Calculated properties

RPBE//rev-vdW-DF2 gives CH2CH(ads) → CH2(ads) + CH(ads) on mixed-terminated (Hf/N) HfN(100) an Ea from the adsorbed reactant of 2.11 eV.
RPBE//r2SCAN+rVV10 predicts that the etch step (*NH)SiF(CH3)2 + HF(g) + NH3(g) → *NH2 + NH3(g) + SiF2(CH3)2(g) (HF breaking the last Si-N back bond, with NH3 as the proton's relay) on (101)-oriented α-cristobalite SiO2 with 4.9 single surface silanol groups per square nanometer (1.63 nm² cell) (remark: not checked against measurements; a proton is already shared or passed in the adsorbed state) has a pre-reaction coadsorption energy of the two molecules (negative values indicate binding) of -0.92 eV.
LC-ωPBE-D3(BJ)/SMD//B3LYP-D4 predicts that the aqueous cleavage of the Si-Si bond of SiF3-SiH2PH2 (a cluster model of phosphorus-doped silicon) by OH⁻ (3 further explicit waters, etchant at 1 mol/L, associative path) (remark: this method missed its lab check) has a relative free energy ΔG of the adduct IM1 at 25 °C (separated reactants taken as zero) of -66.1 kJ/mol, a free energy of the second transition state (Si–Si bond breaking) with respect to the isolated reactants at 25 °C of 19.4 kJ/mol, a ΔG of the second intermediate vs. separated reactants (bond broken, new group bound to the center, 25 °C) of 6.8 kJ/mol and a relative Gibbs energy of the post-reaction complex (25 °C, separated reactants as zero) of -168.2 kJ/mol.
RPBE//rev-vdW-DF2 predicts that CH2CCHCCH adsorbed on Al-terminated NiAl(100) (remark: the same calculation in rev-vdW-DF2 missed its lab check on binding energies) has a harmonic free energy of adsorption at 10 Pa and 200 °C of -1.82 eV, a harmonic free energy of adsorption at 10 Pa and 300 °C of -1.49 eV and a harmonic free energy of adsorption at 10 Pa and 400 °C of -1.17 eV.
r2SCAN+rVV10 gives an O atom (bonded to C) of intact adsorbed CO on TiN(111) with a full NH adlayer extending the nitrogen sublattice (coverage 1.08 per nm²) (remark: an idealized termination; a bond of the surface opens) an O–C bond length of 1.17 Å and a z − z(top heavy atom of the adsorbate-free surface) of 2.5 Å.
rev-vdW-DF2 gives NH3 adsorbed on the (10-15) surface of Ru precovered with 1.2 chd per nm² (1.69 nm² cell, chd: 1,3-cyclohexadiene) (remark: this method missed its lab check on clean surfaces) an Ead (negative = bound) of -1.08 eV.
harmonic transition-state theory on rev-vdW-DF2 gives the reaction Ni(tmeda)Cl2* → NiCl2* + tmeda* on Ni/Si-terminated NiSi(111) precovered with 3.9 I per nm² (1.54 nm² cell, tmeda: tetramethylethylenediamine) (remark: this method missed its lab check on clean surfaces' barriers; the path may rise further; any barrier to entering the layer is left out; only an estimate, as no saddle converged; may be too fast, as any rise to the separated fragments isn't counted) a log10 of the reactive sticking coefficient at 300 °C, neglecting site blocking by the layer of 0.0.
HSE06 gives Sn on Hf's site next to Ti on Hf's site in monoclinic HfO2 [P21/c] (charge -1, spin 1/2, about C1 symmetry, nucleus: O with 1 Hf at 2.01 Å, 1 Ti at 2.04 Å and 1 Sn at 2.08 Å, 2.04 Å from the atom with the most spin) an isotropic ¹⁷O HFCC of 4.70 MHz, a ¹⁷O anisotropic HFCC A_aniso (A∥ = A_iso + 2A_aniso) of -1.60 MHz, a ¹⁷O CQ of 1.94 MHz, a nuclear quadrupole coupling asymmetry η of 0.88, a spin-up minus spin-down electron count in the atom's Voronoi cell of 0.012 electrons and a net s-electron spin within the atom's projector augmented-wave sphere of -0.001 electrons.
DD-r2SCAN predicts that magnesium incorporated on the aluminum sublattice in corundum (alumina) (net spin 1 μB at charge 0 and 0 μB at charge -1) (remark: from an extrapolated curve; such barriers missed their lab check, and real ones can be far lower) has a classical hole-capture energy barrier from the crossing of the configuration-coordinate curves, initial charge -1 of 0.01 eV and a non-radiative hole-capture barrier by Marcus theory, starting from charge state -1 of 0.00 eV.
r2SCAN ΔSCF on r2SCAN+rVV10 geometries gives an N atom (bonded to 2 C and Hf, and to Al of the surface) of intact adsorbed HfCp(NMe2)3 on bare (111)-oriented aluminum surface (coverage 0.91 per nm²) (remark: not checked against measurements; the hole is probably overscreened in this small cell) a core-level N 1s binding-energy shift (relative to N bonded to 2 C and Hf in gaseous HfCp(NMe2)3, a mean over 3 such atoms, after adding the adsorbate-free surface's work function) of 0.59 eV and a final-state (screening) part of the N 1s shift (relative to N bonded to 2 C and Hf in gaseous HfCp(NMe2)3, a mean over 3 such atoms, after adding the adsorbate-free surface's work function) of -1.87 eV.
HSE06 on r2SCAN geometries gives an In atom (bonded to 5 O; 2.94 Å from the defect) at an O vacancy with one H 6.0 Å away (charge -1; as H on metal; the missing O was bonded to 1 In and 2 Ga; the metals nearest to the vacant site are In at 2.0 Å, Zn at 2.3 Å, Ga at 2.5 Å, Ga at 3.0 Å and In at 3.1 Å) in a-In–Ga–Zn–O with cation ratio In:Ga:Zn = 2:3:1 (remark: such values missed their lab check, which had only other elements; a learned potential made the glass; it may ionize in a larger cell; metals trap two of the electrons, and in HSE06 such forms are almost never as stable as charge +1) a ¹¹⁵In nuclear quadrupole coupling constant (C_Q) of 306 MHz.
r2SCAN on r2SCAN+rVV10 geometries predicts that a surface Cu atom (bonded to 9 Cu, and to Cl and Al of the adsorbate; 0.1 Å above the adsorbate-free surface's top heavy atom; one of 2 alike) beside intact adsorbed AlMeCl2 on bare (111)-oriented copper surface (coverage 1.14 per nm²) has a net Bader charge of the copper atom in the ground state of 0.06 e and a Bader charge on core-ionised Cu, counting the hole's positive charge of 0.58 e.
DD-r2SCAN + one-dimensional multiphonon theory with HSE06 coupling predicts that Os on Zn's site in wurtzite ZnO [P63mc] (net spin 2 μB at charge +2 and 3 μB at charge +1, in a metastable form at charge +2) (remark: a lower electronic state was found; the spin is unsure; from an extrapolated curve; other routes probably dominate; near or past the s-wave limit, so it only shows fast capture; such values missed their lab check badly, and real capture can be far faster) has a direct multiphonon electron capture cross-section at 300 K, charge state +2 of 7.8e-13 cm².
HISS gives H_i near the o-HfO2(100)/a-SiO2 interface (4.0 Å into the orthorhombic HfO2 from interface 2, bonded to 1 O at charge +1, bonded to 3 Hf at charge -2) (remark: one site in one model; the H stays a proton, with its electrons on the stack's own atoms; its depth differs with its charge; the same calculation in HSE06 missed its lab check) an effective U for charge state -1 of 4.08 eV.
r2SCAN gives interstitial Na at the 30° Shockley partial in Si [Fd-3m] (Burgers vector 1/6⟨112⟩, line along ⟨110⟩, glide plane (111), core structure: glide set, with its core atoms paired along the line, one defect per 15.4 Å of line) (remark: this method missed its lab check) a dislocation binding energy for a Fermi level 0.14 eV above the valence band maximum, positive if attractive of 1.76 eV and a dislocation binding energy for a Fermi level 0.73 eV above the valence band maximum, positive if attractive of 1.76 eV.
PBEsol on HSE06 geometries gives aluminum incorporated on the silicon sublattice complexed with beryllium incorporated on the silicon sublattice in 4H-silicon carbide (4H polytype, charge -1, spin 1, on the hexagonal site of Si and the hexagonal site of Si, about C1 symmetry) (remark: such values missed their lab check; the ground state is unsure; not corrected for spin contamination; values under 150 MHz may be the supercell's) a DSS of 1907 MHz and a magnitude of the transverse zero-field splitting from dipolar spin-spin coupling alone of 86 MHz.
r2SCAN predicts that Nb on Ti's site in Ti2CN [I41/amd] (an ordered alloy) (remark: not checked against measurements) has a defect formation energy of dissolved Nb, chemical potentials fixed by bulk Nb and bulk Ti of 1.14 eV.
rev-vdW-DF2 predicts that Ir(MeCp)(chd) adsorbed on Ir(211) precovered with 5.5 H per nm² (1.82 nm² cell, chd: 1,3-cyclohexadiene) (remark: this method missed its lab check on clean surfaces; an adsorbate's ring lies on the surface, and has nearly left its metal; an adsorbed state may be short-lived) has an adsorption energy difference from the bare surface (positive if weaker) of 1.34 eV.
PBEsol on rescaled r2SCAN geometries gives an isolated 3.16 nm thick (010) slab of hafnium disilicide [No. 63] (21 atomic layers, both faces Si-terminated and cut 2.10 Å above the next Hf layer) (remark: not checked against measurements) a per-atom excess energy E_exc vs. bulk (0 K, extra atoms vs. diamond Si) of 0.111 eV atom⁻¹ and a nominal-area surface energy γ (0 K, excess atoms at the chemical potential of bulk Si in the diamond structure) of 1.75 J m⁻².
r2SCAN + harmonic transition-state theory gives S migration by the interstitial mechanism in Ti5Si3 [P63/mcm] (in the fastest direction, along [001], under 1 bar of S2, as if the solution stayed dilute and no compound formed) (remark: not checked against measurements; a lower path may have been missed; beyond the dilute limit, so only a formal value) a log10 P (permeability in atoms/m/s, T = 100 °C) of 20.9, a log10 P (permeability in atoms/m/s, T = 400 °C) of 19.0 and a log10 P (permeability in atoms/m/s, T = 800 °C) of 18.1.
r2SCAN on PBEsol geometries gives gallium replacing niobium at the pure edge (1/2)⟨111⟩ dislocation in niobium [No. 229] (Burgers vector 1/2⟨111⟩, line along ⟨112⟩, glide plane (110), one defect per 8.0 Å of line) (remark: this method missed its lab check in other metals) a binding energy to the dislocation (positive = attractive) of 0.43 eV.
LAK on r2SCAN geometries predicts that an O atom (bonded to 3 In and 1 Zn at 1.97 to 2.34 Å) in a-In–Ga–Zn–O with cation ratio In:Ga:Zn = 10:1:1 (defect-free, quenched sample 6) (remark: such values missed their lab check; a learned potential made the glass; the sign means little, as η is near 1) has a ¹⁷O quadrupole coupling constant (C_Q) of 1.66 MHz.
LAK gives interstitial F atom in a symmetric Ru(0001)/amorphous HfO2/Ru(0001) structure (7.4 Å from the electrode's outer plane at interface 1, in the amorphous HfO2, 10.5×10¹³ per cm²) (remark: one site in one model; includes another atom's leaving its site; includes a wider rearrangement of the stack; far spins add noise; only one void was searched; not checked against measurements) a defect formation energy, EF set by the metal electrode, μ from the total energy of the F2 molecule of -4.65 eV.
HSE06 on r2SCAN geometries predicts that an O atom (bonded to 1 In and 2 Ga; 2.99 Å from the defect) at interstitial H (charge -1; as a hydroxyl; nearest metals Ga at 2.5 Å, In at 2.7 Å, In at 2.9 Å, In at 2.9 Å and In at 3.0 Å) in amorphous In-Ga-Zn oxide (In:Ga:Zn = 3:2:1) (remark: such values missed their lab check; a learned potential made the glass; it may ionize in a larger cell; metals trap two of the electrons, and in HSE06 such forms are almost never as stable as charge +1; includes a lasting rearrangement of the glass) has a ¹⁷O quadrupole coupling constant (C_Q) of 4.13 MHz.
a mean-field microkinetic model on optB88-vdW//rev-vdW-DF2 (worse than guessing on published processes) predicts that thermal ALD of Ni on Ni(111) from Ni(CO)4, then N2O (doses: 10 Pa for 2 s then 100 Pa for 10 s, with 5 s purges) (remark: this model missed its lab check; the model has no sink for the precursor's carbon, so any that stays limits growth; unlimited, CVD-like growth from an endless supply of gas, with solid Ni3N (which is unstable to its elements at 300 °C, and so stands for an impure film) favoured) has a net Ni growth per cycle at 200 °C of 5400 atoms/nm².
LAK ΔSCF on r2SCAN geometries gives an O atom (bonded to 3 Hf at 2.07 to 2.13 Å; 2.3 Å from the defect's centre; 3.7 Å into the monoclinic HfO2(010) from the electrode's outer plane) at an O vacancy (1.7 Å into the monoclinic HfO2(010) from the electrode's outer plane) in a stack of metal-insulator-metal stack (monoclinic HfO2(010), Mo(110) electrodes, O excess of 5.6 atoms/nm²) (remark: atoms' shifts narrowly missed their lab check; one small model of the interface; the oxide's binding energies are probably too high) a Fermi-level-referenced O 1s binding energy (calibrated with one measured line) of 530.88 eV.
RPBE//rev-vdW-DF2 predicts that Si3H8 on Si-terminated CoSi2(111) with 0.7 iPr-DAD nm⁻² preadsorbed (1.49 nm² cell, iPr-dad: 1,4-diisopropyl-1,4-diazabutadiene) (remark: the same calculation in rev-vdW-DF2 missed its lab check on clean surfaces; the clean surface's cell may differ in width) has an adsorption energy difference from the bare surface (positive if weaker) of 0.02 eV.
r2SCAN predicts that magnesium incorporated on the indium sublattice complexed with a missing indium atom in bixbyite indium oxide (on the In site with 6 O neighbours at a mean 2.18 Å and the In site with 6 O neighbours at a mean 2.19 Å, net spin 2 μB at charge 0 and 1 μB at charge -1) (remark: such energies were too low in their lab check) has a vertical optical ionization energy, electron to the conduction band, initial charge state -1 of 1.48 eV.
r2SCAN gives N on P's site next to a vacancy of P in zinc-blende GaP [F-43m] (charge +1) (remark: such values missed their lab check, which had only other elements; one k-point can split like atoms by about 0.3 eV) an initial-state chemical shift of the gallium 2p binding energy for one atom 1.5 Å from the centre of the defect, referenced to the perfect lattice of 1.33 eV, an initial-state Ga 2p core-level binding-energy shift relative to the perfect crystal (single atom 2.8 Å from the defect center, lower value of the 2 inequivalent sites at that distance) of 0.70 eV, an initial-state chemical shift of the gallium 2p binding energy, referenced to the perfect lattice, for the atom with the higher value of 2 distinct kinds lying 2.8 Å from the centre of the defect of 0.78 eV, an initial-state chemical shift of the gallium 2p binding energy for one atom 2.9 Å from the centre of the defect, referenced to the perfect lattice of 0.76 eV, an initial-state chemical shift of the phosphorus 2p binding energy for one atom 3.1 Å from the centre of the defect, referenced to the perfect lattice of 0.37 eV and an initial-state P 2p core-level binding-energy shift relative to the perfect crystal, averaged over 2 atoms 3.2 Å from the defect center of 0.50 eV.
DD-r2SCAN gives beryllium incorporated on the indium sublattice complexed with nitrogen incorporated on the phosphorus sublattice in cubic indium phosphide [No. 216] (in its lowest form at each charge) (remark: the pair may not be bound) a (2+/−) level relative to the valence band maximum of 0.06 eV, a dε(+2/-1)/dP, referenced to the VBM of -135 meV/GPa and a ∂(E_CBM − ε(+2/-1))/∂P of 223 meV/GPa.
r2SCAN on an unrelaxed geometry taken from a crystal gives gaseous V2(C8H6)(C5H5)2 (C8H6 has SMILES C1=CC2=CC=CC2=C1) (from the crystal with space group P21/c, 4 formula units per primitive cell) (remark: the crystal's bond lengths may be wrong, to judge by measurements) an energy of the S = 1 state relative to the broken-symmetry S = 0 state of 50 kJ/mol, an energy of the S = 2 state relative to the broken-symmetry S = 0 state of 78 kJ/mol, an energy of the S = 0 state relative to the broken-symmetry S = 0 state of 123 kJ/mol and an energy of the S = 3 state relative to the broken-symmetry S = 0 state of 123 kJ/mol.
LAK on r2SCAN geometries predicts that an In atom (bonded to 6 O at 2.07 to 2.49 Å) in In-Ga-O in the amorphous phase (In:Ga at. ratio 3:1) (defect-free, quenched sample 8) (remark: such values missed their lab check, which had only other elements; a learned potential made the glass; the sign means little, as η is near 1) has a ¹¹⁵In nuclear quadrupole coupling constant (C_Q) of -224 MHz.